PBEsol predicts that Ru6CoSi7 [P4/mmm] has a calculated band gap Eg of 0.0 eV. r²SCAN+rVV10 predicts that PdNi3Au3In3 [P3m1] ((0001) biaxial strain, ε = -1.6%) has a calculated band gap Eg of 0.0 eV.